First-principles data

transition-state theory on HSE06-D3(BJ)//r²SCAN+rVV10 with a CCSD(T) cluster correction gives the reaction O-Ge(OMe)3* + H2O → O-Ge(OH)(OMe)2* + MeOH (co-reactant's ligand exchange; following O-H* + Ge(OMe)4 → O-Ge(OMe)3* + MeOH; the grafted Ge is bonded to one O of the surface) on hydroxylated α-cristobalite SiO2(101) (single silanols, 4.9 OH/nm²) (1.63 nm² cell) (remark: r2SCAN+rVV10 missed its lab check on barriers; a higher saddle may lie on the way; this method's largest rise lies between other states) a log10 reaction rate (s⁻¹ per free site, from the gas, 1 Torr, 100 °C) of -1.4, a log10 reaction rate (s⁻¹ per free site, from the gas, 1 Torr, 200 °C) of -0.7, a log10 reaction rate (s⁻¹ per free site, from the gas, 1 Torr, 300 °C) of -0.2, a log10 reaction rate (s⁻¹ per free site, from the gas, 1 Torr, 400 °C) of 0.2, a base-10 log of the elementary-step rate constant, in s⁻¹, from the adsorbed initial state at 100 °C of 0.4 and a base-10 log of the elementary-step rate constant, in s⁻¹, from the adsorbed initial state at 200 °C of 3.0.